Formula & System & Method & Remark & Result \\
\hline
bare bixbyite Y2O3(111) & etch step *OH + *OH → *O + H2O(g) (H2O forming from OH and a neighbouring OH; once the site has reacted with 2 HBr), 1.94 nm² cell & r2SCAN+rVV10 & not checked against measurements; other bonds change too; the initial surface may have a lower form & reaction energy (to the separated products, at the best site found) 3.15 eV \\
the reaction cyclo[C(CF3)CHC(CF3)OSiHO]* → cyclo[C(CF3)CHC(CF3)OSiO]* + H* on Ir(111) & - & rev-vdW-DF2 & not checked against measurements & surface reaction energy ΔE, each adsorbate in its own cell 0.21 eV \\
loss of one H atom from adsorbed BHBr2 to the W(110) surface, leaving BBr2* and H* & - & RPBE//rev-vdW-DF2 & not checked against measurements & surface reaction energy ΔE, each adsorbate in its own cell -0.04 eV \\
bond cleavage in adsorbed CH2N yielding CH2* + N* on the Mo/Si termination of tetragonal MoSi2(110) & - & optB88-vdW//rev-vdW-DF2 & not checked against measurements & surface reaction energy ΔE, each adsorbate in its own cell -0.40 eV \\
clean Ge(001)-(2×1) apart from the reaction site & reaction Cl* + H* → HCl(g) (recombinative desorption) at facing atoms of two dimer rows (Ge-Cl and Sn-H), 2.56 nm² surface cell & HSE06-D3(BJ)//r2SCAN+rVV10 & not checked against measurements & reaction energy to the separated products 1.18 eV; energy of reaction to the adsorbed products (desorption not included) 0.80 eV; desorption energy of the gaseous product 0.38 eV \\
reaction N2H4* → 2 NH2* on Ru(0001) precovered with 1.3 dmpd per nm² & 1.59 nm² cell, dmpd: 2,4-dimethylpentadienyl & optB88-vdW//rev-vdW-DF2 & not checked against measurements & surface reaction energy ΔE, each adsorbate in its own cell -1.73 eV \\
HCOOH* → CHOH* + O* on acac-precovered Rh(211) (1.7 acac/nm²) & 1.78 nm² cell, acac: acetylacetonate & RPBE//rev-vdW-DF2 & not checked against measurements & surface reaction energy ΔE, each adsorbate in its own cell -0.14 eV \\
the reaction Al(CH3)3I* → Al(CH3)2I* + CH3* on Mo(111) & - & rev-vdW-DF2 & this method puts whole depositions too far uphill & surface reaction energy ΔE, each adsorbate in its own cell -1.64 eV \\
vitreous Ta3N5 & reaction Ta-N + H2 → Ta-H + H-N of one molecule with one Ta-N bond, for one 2.01 Å Ta–N linkage taken as typical, its attacked Ta having 6 bonds to N and its outgoing N bridging 4 Ta at 87°, 94° and 152° to the linkage & r2SCAN+rVV10 & this method missed its lab check on reaction energies; a learned potential made the glass; other bonds change too; the search is unsure in glasses with a metal; the attacked bond doesn't fully break & product-state energy with the free molecule plus empty glass as the zero of energy (negative = more stable) 1.15 eV \\
reaction ZrF4* + Al* → ZrF3* + AlF* on Al-terminated D023-ZrAl3(110) & - & r2SCAN+rVV10//rev-vdW-DF2 & this method puts whole depositions too far uphill & surface reaction energy ΔE, each adsorbate in its own cell 1.02 eV \\
otherwise H-covered diamond(110) surface & reaction CH3* → CH2* + H* (decomposition of an adsorbed fragment; the group's H moves to a surface C atom that is bonded to its site) at two bonded surface atoms (C-CH3 and bare C), 1.07 nm² supercell & r2SCAN+rVV10 & not checked against measurements & energy of reaction -0.01 eV \\
vitreous SrTiO3 & reaction Sr-O + NH3 → Sr-NH2 + H-O of one molecule with one Sr-O bond, typical-bond average, N = 3 & PBE0-D3(BJ) on r2SCAN+rVV10 geometries & the same calculation in r2SCAN+rVV10 missed its lab check on reaction energies; a learned potential made the glass; the search is unsure in glasses with a metal; at some sites the attacked bond doesn't fully break & product-state energy with the free molecule plus empty glass as the zero of energy (negative = more stable) 1.16 eV \\